{"formula": "bare Au(111) slab", "case": "recoil ejection of Au from the surface, 4.587 eV of kinetic energy imparted along the outward normal to the outermost Au, bound to the surface by 9 Au–Au bonds, 0.87 nm² supercell at 0 K, one MD run", "xc": "r²SCAN molecular dynamics", "displacement of Au along the outward surface normal after 24.65 fs [Å]": 0.52, "displacement of Au along the outward surface normal after 51.46 fs [Å]": 1.05, "displacement of Au along the outward surface normal after 75.64 fs [Å]": 1.50, "displacement of Au along the outward surface normal after 108.41 fs [Å]": 2.03, "displacement of Au along the outward surface normal after 144.41 fs [Å]": 2.52, "displacement of Au along the outward surface normal after 192.41 fs [Å]": 3.04}
{"formula": "wurtzite AlN with Lu on 16.7% of the cation sites", "case": "stress-free, one quasi-random Al40Lu8N48 cell, lowest unconstrained path found for polarization reversal in 48 formula units", "xc": "PBEsol", "remark": "not checked against measurements", "ferroelectric switching energy barrier [meV per formula unit]": 73.8}
{"formula": "the reactant complex of the gas-phase ligand exchange MoOCl3 + AlI3 → MoOCl2I + AlClI2", "case": "doublet", "xc": "PBE0-D3(BJ)//ωB97X-D3(BJ)", "remark": "not checked against measurements", "298 K enthalpy referenced to the isolated reactants [kJ mol⁻¹]": -103.3}
{"formula": "a-SiO2 with 4.1 F/nm²", "case": "HfCl4 adsorbed, 1.45 nm² supercell", "xc": "transition-state theory on r²SCAN+rVV10", "remark": "not checked against measurements; one patch of a glass that a learned potential made; the slab has a lower form", "Arrhenius Ea for molecular desorption at 250 °C [eV]": 0.51, "base-10 logarithm of the Arrhenius A factor for non-dissociative desorption in s⁻¹ at 250 °C": 16.4, "log10(k_des/s⁻¹) for molecular desorption at 150 °C": 10.3, "log10(k_des/s⁻¹) for molecular desorption at 250 °C": 11.5, "log10(k_des/s⁻¹) for molecular desorption at 350 °C": 12.3, "log10(k_des/s⁻¹) for molecular desorption at 450 °C": 12.8}
{"formula": "Si3N4", "sg": "P63/m", "case": "β-Si3N4-type structure, in compression along [10-10], other stresses relaxed", "xc": "r²SCAN", "remark": "not checked against measurements", "ideal strength in compression (first peak of true stress vs. strain) [GPa]": 31.5, "compressive engineering strain at peak stress [%]": 12, "normalised ideal strength σid/E": 0.091}
{"formula": "Si", "case": "V_Si-Te_Si associate, charge +1, spin 1/2, about Cs symmetry, nucleus: Te with 3 Si at 2.59 to 2.60 Å, part of the defect, 3.74 Å from the atom with the most spin", "xc": "HSE06", "remark": "the isotropic part lacks core polarization; in a test radical the isotropic part was over 25% off the all-electron value", "principal ¹²⁵Te hyperfine value (smallest in size) [MHz]": -114, "principal ¹²⁵Te hyperfine value (middle in size) [MHz]": -131, "principal ¹²⁵Te hyperfine value (largest in size) [MHz]": -139}
{"formula": "amorphous In-Ga-Zn oxide (In:Ga:Zn = 2:3:1)", "case": "O atom (neighbours Ga at 1.86 Å (which has 4 O), Ga at 2.04 Å (4 O), Zn at 2.13 Å (4 O), In at 2.20 Å (6 O); 2.71 Å from the defect) at an O vacancy holding two H (charge 0; as two H on metals; the missing O was bonded to 1 In and 2 Ga; nearest metals Ga at 1.8 Å, In at 2.1 Å, Ga at 2.5 Å, Zn at 3.3 Å and Ga at 3.4 Å)", "xc": "HSE06 ΔSCF on r²SCAN geometries", "remark": "not checked against measurements; a learned potential made the glass", "XPS chemical shift ΔEb of the O 1s level relative to its mean in the defect-free film [eV]": 0.06}
{"formula": "a-Al2O3 slab with 7.2 surface OH per nm²", "case": "reaction MoCl5 → MoCl4* + Cl* at a full inhibitor layer of trichloro(propyl)silane (bound by Si(nPr)Cl3 + H* → SiC3H7Cl2* + HCl; 2.7 per nm²), 1.11 nm² slab cell, gas phase at 10 Pa", "xc": "transition-state theory on optB88-vdW//r²SCAN+rVV10", "remark": "not checked against measurements; from a constrained structure, not a true saddle; in the adsorbed product the ligand only bridges to the surface; one patch of a glass that a learned potential made; the product can fall back, so it assumes a further step that takes 1 s; the slab has a lower form; with estimated vibrations", "base-10 logarithm of the per-site net rate in s⁻¹ at 250 °C, assuming no competing reactions": -16.2, "base-10 logarithm of the per-site net rate in s⁻¹ at 400 °C, assuming no competing reactions": -15.7, "base-10 logarithm of the per-site net rate in s⁻¹ at 550 °C, assuming no competing reactions": -15.3}
{"formula": "bare molybdenum(110)", "case": "reaction [C4H9O3P]H* + HfCl4 → [C4H9O3P]HfCl3* + HCl at a full inhibitor layer of butylphosphonic acid (bound by BuPO3H2 → PC4H10O3* + ½ H2; 5.9 per nm²), 1.54 nm² slab cell, gas phase at 10 Pa", "xc": "transition-state theory on optB88-vdW//r²SCAN+rVV10", "remark": "not checked against measurements; from a constrained structure, not a true saddle; with estimated vibrations", "log10 of the surface reaction rate constant relative to the adsorbed state, k in s⁻¹, T = 250 °C": -31.8}
{"formula": "atomic N adsorbed on fluorinated monoclinic HfO2(001), with 7.6 bridging F per nm²", "case": "coverage 0.95 per nm²", "xc": "r²SCAN+rVV10", "remark": "one of several forms of this termination; the surface is metastable, as it has a lower form; a bond of the surface opens", "shortest N(adsorbate)-Hf(surface) bond length [Å]": 2.08, "shortest N(adsorbate)-O(surface) bond length [Å]": 1.30}
{"formula": "amorphous InGaZnO4 surface with OH at an areal density of 6.9 nm⁻²", "case": "Cl atom (in Cl4Ta; bonded to Ta, and to In of the surface) of reacted TaCl5 (split into Cl4Ta (on In and O) and Cl (on Ga)), θ = 0.86 nm⁻²", "xc": "r²SCAN ΔSCF on r²SCAN+rVV10 geometries", "remark": "its lab check passed, but had no case like this; one small patch, and a learned potential made the glass; the surface is metastable, as it has a lower form; other products may be lower", "Cl 2p3/2 binding energy (referenced to the vacuum level of the adsorbate-free surface, calibrated to one measured line) [eV]": 203.40}
{"formula": "Si2ON2", "sg": "Cmc21", "case": "Ti on Si's site", "xc": "DD-RSH-CAM", "remark": "this charge state isn't settled", "Ti–O nearest-neighbour bond length for charge +1 [Å]": 1.81, "displacement of Ti from the lattice site in charge state +1 [Å]": 0.12, "Ti–O nearest-neighbour bond length for charge 0 [Å]": 1.77, "displacement of Ti from the lattice site in charge state 0 [Å]": 0.09, "Ti–O nearest-neighbour bond length for charge -1 [Å]": 1.82, "displacement of Ti from the lattice site in charge state -1 [Å]": 0.20}
{"formula": "bare tungsten(110)", "case": "bis(ethylcyclopentadienyl)ruthenium adsorbed on a full inhibitor layer of aniline (bound by aniline → C6H6N* + ½ H2; 2.0 per nm²), less one molecule per cell,, 1.48 nm² supercell", "xc": "transition-state theory on optB88-vdW//r²SCAN+rVV10", "remark": "not checked against measurements; with estimated vibrations", "Arrhenius Ea for molecular desorption at 250 °C [eV]": 3.12, "log10(k_des/s⁻¹) for molecular desorption at 150 °C": -18.5, "log10(k_des/s⁻¹) for molecular desorption at 250 °C": -11.4, "log10(k_des/s⁻¹) for molecular desorption at 350 °C": -6.6}
{"formula": "gas-phase reaction MoO2Br2 + Si(NH2)(OSiH3)3 → MoO2(NH2)Br + SiBr(OSiH3)3", "case": "second reactant: a molecular model of an amino group on oxide; surface modeled: silicon oxynitride", "xc": "ωB97X-D3(BJ)", "length of the newly formed Mo–N bond in the first product [Å]": 1.91, "MBO of the newly formed Mo–N bond in product 1": 1.11, "partial atomic charge (Hirshfeld) on Mo in product 1 [e]": 0.88, "Si–Br internuclear separation for the new bond in the second-listed product [Å]": 2.22, "Mayer bond order of the new Si-Br bond in the second product": 1.08, "Hirshfeld charge q(Si) at the reaction site of product 2 [e]": 0.55}
{"formula": "V2AlC", "sg": "No. 194", "case": "point defect H_i, alternative low-energy configuration, H coordinated to 3 Al and 2 V, 1.67 Å from the closest Al site of the defect-free lattice", "xc": "r²SCAN", "H Bader charge [e]": -0.99, "V_Bader(H) [Å3]": 7.0}
{"formula": "initially bare bixbyite In2O3(111), after adsorbing 0.6 HBr per nm²", "case": "1.78 nm² cell", "xc": "r²SCAN+rVV10", "remark": "from a provisional projection", "average H–O ICOHP of added H bonded to 1 O [eV]": -9.30, "mean ICOBI per H–O bond, added H with 1 O neighbors": 0.82}
{"formula": "[CrO2F4]2− in water", "case": "oct., spin mult. 1", "xc": "ωB97M-V/SMD//B3LYP-D4 with 12 explicit outer waters", "total charge on the outer waters from IAO population analysis [e]": -0.42}
{"formula": "non-crystalline In–Ga–Zn oxide with [In]:[Ga]:[Zn] = 1:1:4", "case": "Ga atom (with a share of the trapped electrons; neighbours O at 1.84, 1.96 and 2.08 Å; nearest metal Zn at 2.41 Å; 2.56 Å from the defect) at interstitial H (charge -1; as a hydroxyl; nearest metals Zn at 2.2 Å, Zn at 2.4 Å, Zn at 2.4 Å, Ga at 2.6 Å and In at 2.9 Å)", "xc": "LAK on r²SCAN geometries", "remark": "such values missed their lab check; a learned potential made the glass; it may ionize in a larger cell; metals trap two of the electrons, and in HSE06 such forms are almost never as stable as charge +1", "⁷¹Ga NMR quadrupolar coupling parameter C_Q [MHz]": -37.0, "asymmetry parameter of the nuclear quadrupole interaction": 0.53}
{"formula": "the reaction CH3NH* → CH3N* + H* on Si-terminated C54-TiSi2(111)", "xc": "RPBE//rev-vdW-DF2", "ETS − EIS, with the adsorbed reactant as initial state [eV]": 1.10}
{"formula": "amorphous gallium zinc oxide with an atomic Ga:Zn ratio of 1:2", "case": "O atom (bonded to 1 Ga and 2 Zn; 3.66 Å from the defect) at interstitial H (charge -1; as a hydroxyl; nearest metals Zn at 2.3 Å, Zn at 2.4 Å, Ga at 2.6 Å, Ga at 2.6 Å and Ga at 2.9 Å)", "xc": "r²SCAN", "remark": "not checked against measurements; a learned potential made the glass; metals trap two of the electrons, and in HSE06 such forms are almost never as stable as charge +1; without the cell's charged background, about 0.2 eV higher per unit of positive charge; with the core hole its sign may differ", "O 1s BE shift (initial state only) vs. mean O BE of the defect-free film [eV]": -0.40, "O 1s binding energy shift without final-state effects, relative to the same atom in the absence of the defect [eV]": -0.01}
{"formula": "insertion Al(CH3)2Cl(g) + SiH2(g) → Al(SiH2CH3)(CH3)Cl(g)", "xc": "CCSD(T)//ωB97X-D3(BJ)", "molar reaction enthalpy ΔrH at T = 298 K [kJ mol⁻¹]": -215.7}
{"formula": "bare ruthenium(0001)", "case": "reaction [C4H7O]* + Ru(tmm)(CO)3 → [C4H7O]Ru(tmm)(CO)2* + CO (Ru(tmm)(CO)3 = tricarbonyl(trimethylenemethane)ruthenium) at a full inhibitor layer of butanal (bound by butanal → C4H7O* + ½ H2; 3.8 per nm²), 1.57 nm² supercell", "xc": "optB88-vdW//r²SCAN+rVV10", "remark": "not checked against measurements", "reaction energy to the adsorbed products, relative to the separated reactants [eV]": -0.19, "reaction energy including product desorption, relative to the separated reactants [eV]": 1.15}
{"formula": "gaseous Ta(NtBu)(OiPr)3", "xc": "PBE0-D3(BJ)", "interatomic distance between the central tantalum atom and the nitrogen atom of the ligand [Å]": 1.773, "interatomic distance between the central tantalum atom and the oxygen atom of the ligand [Å]": 1.894, "IAO net atomic charge on the central tantalum atom [e]": 1.60, "Bader charge of the central Ta atom [e]": 2.75}
{"formula": "ring cleavage of cyclo[BBB]* to give BBB* on the (111) facet of Rh", "xc": "RPBE//rev-vdW-DF2", "remark": "the saddle has no imaginary mode on a rigid slab", "ETS − EIS, with the adsorbed reactant as initial state [eV]": 0.00}
{"formula": "pristine TiN(100)", "case": "reaction RuCp2 → C10H9Ru* + H* (by C-H scission, with the H going to the surface's N; RuCp2 = bis(cyclopentadienyl)ruthenium) at a full inhibitor layer of butanethiol (bound by BuSH → C4H9S* + ½ H2; 5.6 per nm²), 1.78 nm² supercell", "xc": "r²SCAN+rVV10", "remark": "not checked against measurements; from a constrained structure, not a true saddle; the inhibitors move aside, over an unknown barrier; the reference layer relaxed to a lower form", "saddle-point energy relative to the isolated reactants [eV]": 6.24, "activation barrier relative to the adsorbed state [eV]": 6.70, "ΔETS = ETS(with inhibitor) − ETS(without inhibitor), best site on each surface [eV]": 6.01}
{"formula": "tetragonal (P42/nmc) ZrO2 with La on 6.25% of the cation sites and Ta on 6.25% of the cation sites", "case": "stress-free, one quasi-random Zr28La2Ta2O64 cell", "xc": "LDA", "remark": "not checked against measurements", "minimum pseudocubic lattice parameter [Å]": 5.058, "intermediate pseudocubic lattice parameter [Å]": 5.083, "largest pseudocubic lattice parameter [Å]": 5.132}
{"formula": "near-interface Ge dangling-bond defect backed by one Ge and two Si at SiO2 on relaxed Si0.75Ge0.25(001)", "case": "0.9 Å into the Si0.75Ge0.25 from interface 1, total charge +1, reaction: Ge-H + H in a bond of the channel → bare Ge + H2", "xc": "HISS", "remark": "one path at one site in one model; the same calculation in HSE06 missed its lab check", "Ea,fwd [eV]": 1.35, "barrier height for the reverse reaction [eV]": 0.58, "reaction energy (negative = exothermic) [eV]": 0.77}
{"formula": "non-crystalline In–Ga–Zn oxide with [In]:[Ga]:[Zn] = 1:3:2", "case": "O atom (bonded to 1 In and 2 Ga; 2.54 Å from the defect) at an O vacancy holding one H (charge -1; as H on metal; the missing O was bonded to 1 In and 2 Ga; nearest metals Ga at 1.5 Å, Ga at 1.7 Å, In at 2.7 Å, Zn at 3.1 Å and In at 3.5 Å)", "xc": "HSE06 on r²SCAN geometries", "remark": "such values missed their lab check; a learned potential made the glass; metals trap two of the electrons, and in HSE06 such forms are almost never as stable as charge +1", "NQCC C_Q for ¹⁷O [MHz]": 5.19}
{"formula": "polar orthorhombic (Pca21) ZrO2 with Ce on 6.25% of the cation sites", "case": "stress-free, one quasi-random Zr30Ce2O64 cell, uniform polarization reversal with the polar and spacer layers swapping roles", "xc": "HSE06 on r²SCAN+rVV10 geometries", "remark": "not checked against measurements", "ferroelectric switching energy barrier [meV per formula unit]": 31.5}
{"formula": "amorphous Si36F8O68 representing fluorosilicate glass (SiOF) with 7 at.% F", "case": "one He atom, min.-energy site, 1 cell, d(center–nearest atom) = 3.17 Å in pristine glass, min. contact d(He···O) = 3.18 Å", "xc": "r²SCAN on r²SCAN+rVV10 geometries", "remark": "not checked against measurements; the glass is a bond-switching model", "E_sol (vs. free gas, < 0 if bound) [eV]": -0.01}
{"formula": "polar orthorhombic (Pca21) ZrO2 with Sc on 12.5% of the cation sites and Nb on 12.5% of the cation sites", "case": "stress-free, one quasi-random Zr24Sc4Nb4O64 cell", "xc": "HSE06", "orientationally averaged static dielectric constant, clamped cell": 26.6, "εaa(0) at fixed strain, a being the long axis": 22.1, "constant-strain static dielectric constant, b-axis component": 28.8, "εc at fixed strain (static, polar axis)": 29.1}
{"formula": "reaction Ta((CH3)3CN)(N(CH3)2)2(NH)* → Ta((CH3)3CN)(N(CH3)2)2N* + H* on N-terminated ε-TaN(10-11)", "xc": "harmonic transition-state theory on optB88-vdW//rev-vdW-DF2", "remark": "the same calculation in rev-vdW-DF2 missed its lab check on barriers", "log10 of the forward rate constant in s⁻¹ at 200 °C": 3.7, "log10 of the forward rate constant in s⁻¹ at 300 °C": 5.2, "log10 of the forward rate constant in s⁻¹ at 400 °C": 6.2, "common logarithm of the rate constant of the back reaction in s⁻¹ per site, at 300 °C and unit coverages": -4.9}